First-principles data

compound  symmetry  functional  result
Ca2NiRuSn4  Amm2  DFT-r2SCAN  electrons per atom (filled shells, Sn 5p) 3.0; band centre from the Fermi level (filled shells, Sn 5p) -3.07 eV
Y5Ir2Sb  I4/mcm  DFT-r2SCAN  electrons per atom (filled shells, Sb 5p) 3.9; band centre from the Fermi level (filled shells, Sb 5p) -3.08 eV
CaNi2Ir3  P6/mmm  DFT-r2SCAN  electrons per atom (filled shells, Ni 3d) 8.8; band centre from the Fermi level (filled shells, Ni 3d) -1.84 eV; electrons per atom (filled shells, Ir 5d) 8.0; band centre from the Fermi level (filled shells, Ir 5d) -3.09 eV
Eu₂SnS₄  Pbam  r²SCAN+rVV10  electrons per atom (filled shells, S 3p) 4.6; band centre from the Fermi level (filled shells, S 3p) -3.37 eV
LaAgZn2  Fm-3m  DFT-r2SCAN  electrons per atom (filled shells, La 5d) 3.4; band centre from the Fermi level (filled shells, La 5d) -1.89 eV; electrons per atom (filled shells, La 4f) 0.2; band centre from the Fermi level (filled shells, La 4f) -1.56 eV; electrons per atom (filled shells, Ag 4d) 9.8; band centre from the Fermi level (filled shells, Ag 4d) -4.62 eV
Pd₂PoO₄  I4₁/a  DFT-r2SCAN  electrons per atom (filled shells, Pd 4d) 8.6; band centre from the valence band top (filled shells, Pd 4d) -2.86 eV; electrons per atom (filled shells, Po 6p) 1.7; band centre from the valence band top (filled shells, Po 6p) -6.09 eV; electrons per atom (filled shells, O 2p) 4.8; band centre from the valence band top (filled shells, O 2p) -4.92 eV
GaHfTa₂N₂  P6₃/mmc  DFT-r2SCAN  electrons per atom (filled shells, Ta 5d) 3.7; band centre from the Fermi level (filled shells, Ta 5d) -3.51 eV; electrons per atom (filled shells, N 2p) 4.1; band centre from the Fermi level (filled shells, N 2p) -6.76 eV
Gd₂Co₂Br  P6̄m2  DFT-r2SCAN  electrons per atom (filled shells, Br 4p) 5.4; band centre from the Fermi level (filled shells, Br 4p) -6.01 eV
CaSb₂O₄  C2/m  r²SCAN+rVV10  electrons per atom (filled shells, Sb 5s) 1.4; band centre from the valence band top (filled shells, Sb 5s) -6.19 eV; electrons per atom (filled shells, Sb 5p) 1.6; band centre from the valence band top (filled shells, Sb 5p) -3.41 eV; electrons per atom (filled shells, O 2p) 5.1; band centre from the valence band top (filled shells, O 2p) -2.83 eV
La₂Pt₄Ga₃  Cmce  DFT-r2SCAN  electrons per atom (filled shells, Ga 4s) 1.2; band centre from the Fermi level (filled shells, Ga 4s) -7.02 eV; electrons per atom (filled shells, Ga 4p) 2.1; band centre from the Fermi level (filled shells, Ga 4p) -3.62 eV
Ra₂BiCmO₆  C2/m  DFT-r2SCAN  electrons per atom (filled shells, Bi 6s) 1.0; band centre from the valence band top (filled shells, Bi 6s) -9.43 eV; electrons per atom (filled shells, Bi 6p) 1.2; band centre from the valence band top (filled shells, Bi 6p) -4.80 eV; electrons per atom (filled shells, Cm 6d) 1.4; band centre from the valence band top (filled shells, Cm 6d) -3.54 eV
Ru₃GaAl₂  Cmmm  DFT-r2SCAN  electrons per atom (filled shells, Ru 4d) 7.6; band centre from the Fermi level (filled shells, Ru 4d) -2.12 eV; electrons per atom (filled shells, Ga 4s) 0.9; band centre from the Fermi level (filled shells, Ga 4s) -7.48 eV; electrons per atom (filled shells, Ga 4p) 2.1; band centre from the Fermi level (filled shells, Ga 4p) -3.84 eV
La2Co2O7  I-4  r²SCAN+U  electrons per atom (filled shells, O 2p) 4.8; band centre from the valence band top (filled shells, O 2p) -2.15 eV
CsRb₂ScI₆  R3  r²SCAN+rVV10  electrons per atom (filled shells, Cs 5p) 6.0; band centre from the valence band top (filled shells, Cs 5p) -7.18 eV; electrons per atom (filled shells, Rb 4p) 6.0; band centre from the valence band top (filled shells, Rb 4p) -9.84 eV; electrons per atom (filled shells, Sc 3d) 1.6; electrons per atom (filled shells, I 5p) 5.6
FeNi₉Ge₂  P4/mmm  DFT-r2SCAN  electrons per atom (filled shells, Fe 3d) 6.5; band centre from the Fermi level (filled shells, Fe 3d) -3.80 eV; electrons per atom (filled shells, Ni 3d) 8.8; band centre from the Fermi level (filled shells, Ni 3d) -2.20 eV; electrons per atom (filled shells, Ge 4s) 1.5; band centre from the Fermi level (filled shells, Ge 4s) -9.86 eV
Fe₈GaGe₂  Immm  DFT-r2SCAN  electrons per atom (filled shells, Fe 3d) 6.8; band centre from the Fermi level (filled shells, Fe 3d) -2.78 eV; electrons per atom (filled shells, Ga 4s) 1.3; band centre from the Fermi level (filled shells, Ga 4s) -7.84 eV; electrons per atom (filled shells, Ga 4p) 2.8; band centre from the Fermi level (filled shells, Ga 4p) -3.94 eV
YTiBO₅  C2/c  DFT-r2SCAN  electrons per atom (filled shells, O 2p) 4.9; band centre from the valence band top (filled shells, O 2p) -2.39 eV
ScTi₂TaN₄  P2/m  DFT-r2SCAN  electrons per atom (filled shells, Sc 3d) 1.6; band centre from the Fermi level (filled shells, Sc 3d) -4.56 eV; electrons per atom (filled shells, Ti 3d) 2.5; band centre from the Fermi level (filled shells, Ti 3d) -3.87 eV; electrons per atom (filled shells, Ta 5d) 3.2; band centre from the Fermi level (filled shells, Ta 5d) -4.88 eV
Ba2N2Te  C2/m  r²SCAN+rVV10  electrons per atom (filled shells, Ba 5p) 6.0; band centre from the valence band top (filled shells, Ba 5p) -13.45 eV; electrons per atom (filled shells, N 2p) 3.6; band centre from the valence band top (filled shells, N 2p) -5.30 eV; electrons per atom (filled shells, Te 5s) 1.8; band centre from the valence band top (filled shells, Te 5s) -10.15 eV
V2Ni3Si  R-3m  DFT-r2SCAN  electrons per atom (filled shells, V 3d) 3.9; band centre from the Fermi level (filled shells, V 3d) -1.74 eV; electrons per atom (filled shells, Ni 3d) 8.8; band centre from the Fermi level (filled shells, Ni 3d) -2.56 eV; electrons per atom (filled shells, Si 3p) 3.2; band centre from the Fermi level (filled shells, Si 3p) -4.65 eV
MgIrZn₂  Fm3̄m  DFT-r2SCAN  electrons per atom (filled shells, Ir 5d) 8.7; band centre from the Fermi level (filled shells, Ir 5d) -2.58 eV; electrons per atom (filled shells, Zn 3d) 10; band centre from the Fermi level (filled shells, Zn 3d) -7.62 eV
TaNiRuIr  Pmmm  DFT-r2SCAN  electrons per atom (filled shells, Ta 5d) 3.9; band centre from the Fermi level (filled shells, Ta 5d) -3.56 eV; electrons per atom (filled shells, Ni 3d) 8.7; band centre from the Fermi level (filled shells, Ni 3d) -2.25 eV; electrons per atom (filled shells, Ru 4d) 7.3; band centre from the Fermi level (filled shells, Ru 4d) -2.90 eV
La₂Au₃Ga  Imm2  DFT-r2SCAN  electrons per atom (filled shells, La 5d) 2.1; band centre from the Fermi level (filled shells, La 5d) -2.58 eV; electrons per atom (filled shells, La 4f) 0.2; band centre from the Fermi level (filled shells, La 4f) -2.07 eV; electrons per atom (filled shells, Au 5d) 9.6; band centre from the Fermi level (filled shells, Au 5d) -4.96 eV
C5H4N2O4Zn  P21/c  r²SCAN+rVV10  electrons per atom (filled shells, N 2p) 3.7; band centre from the valence band top (filled shells, N 2p) -5.22 eV; electrons per atom (filled shells, H 1s) 0.6; band centre from the valence band top (filled shells, H 1s) -6.94 eV